With LDA, we obtain for a neutral Rh-on-Hf antisite in Hf2V3Rh (R-3m) (24-atom cell) a DOS within ~0.4 eV of EF of 1.119 states/eV per atom.